crystal  space group  method  result
orthorhombic TmLiSiO₄  Pnma  r²SCAN  elastic constant C44 45.9 GPa; elastic constant C55 55.0 GPa; elastic constant C66 58.3 GPa
monoclinic AlLi₅S₄  P2₁/m  r²SCAN  elastic constant C46 -11.5 GPa
KSi2N3  Cmc21  r²SCAN  elastic constant C11 511 GPa; elastic constant C12 86.0 GPa; elastic constant C13 56.5 GPa; elastic constant C22 385 GPa; elastic constant C23 105 GPa; elastic constant C33 412 GPa
tetragonal Ir₂MoMg  P4/mmm  r²SCAN  elastic constant C11 435 GPa; elastic constant C12 87.4 GPa; elastic constant C13 151 GPa; elastic constant C33 257 GPa; elastic constant C44 151 GPa; elastic constant C66 108 GPa
monoclinic Fe₂Ho₂Si₂C  C2/m  r²SCAN  elastic constant C46 5.5 GPa
C13H14Br2  P-1  r²SCAN+rVV10  elastic constant C44 9.0 GPa; elastic constant C55 2.4 GPa; elastic constant C66 7.2 GPa; elastic constant C14 -1.3 GPa; elastic constant C15 -0.6 GPa; elastic constant C16 -0.1 GPa
rhombohedral Ni₃Mg  R-3m  r²SCAN  elastic constant C11 245 GPa; elastic constant C12 99.8 GPa; elastic constant C13 87.7 GPa; elastic constant C33 274 GPa; elastic constant C44 58.2 GPa; elastic constant C14 10.7 GPa
monoclinic ZnAs (zinc monoarsenide)  Cm  r²SCAN  elastic constant C11 127 GPa; elastic constant C12 58.1 GPa; elastic constant C13 27.3 GPa; elastic constant C22 143 GPa; elastic constant C23 20.4 GPa; elastic constant C33 108 GPa
orthorhombic Ga₈Pt₃Ba₃  Immm  r²SCAN  elastic constant C11 120 GPa; elastic constant C12 43.7 GPa; elastic constant C13 40.6 GPa; elastic constant C22 71.9 GPa; elastic constant C23 27.9 GPa; elastic constant C33 131 GPa
orthorhombic Ti₂ScN₂  Immm  r²SCAN  elastic constant C11 378 GPa; elastic constant C12 85.6 GPa; elastic constant C13 84.2 GPa; elastic constant C22 473 GPa; elastic constant C23 99.1 GPa; elastic constant C33 278 GPa
orthorhombic V₂TaSnO₈  Cmmm  r²SCAN+U  elastic constant C44 125 GPa; elastic constant C55 108 GPa; elastic constant C66 52.3 GPa
monoclinic Cr₃In₂O₈  C2/m  r²SCAN+U  elastic constant C11 316 GPa; elastic constant C12 114 GPa; elastic constant C13 143 GPa; elastic constant C22 307 GPa; elastic constant C23 129 GPa; elastic constant C33 271 GPa
(C2H10N2)Br2  C2/m  r²SCAN+rVV10  elastic constant C46 -1.0 GPa
triclinic SnMnLaCaO₆  P1  r²SCAN+U  elastic constant C11 255 GPa; elastic constant C12 109 GPa; elastic constant C13 112 GPa; elastic constant C22 238 GPa; elastic constant C23 106 GPa; elastic constant C33 279 GPa
monoclinic NbTaO₄  C2/m  r²SCAN  elastic constant C11 349 GPa; elastic constant C12 154 GPa; elastic constant C13 114 GPa; elastic constant C22 325 GPa; elastic constant C23 106 GPa; elastic constant C33 285 GPa
C6H4CoN4O2  P212121  r²SCAN+rVV10  elastic constant C44 17.2 GPa; elastic constant C55 8.4 GPa; elastic constant C66 9.0 GPa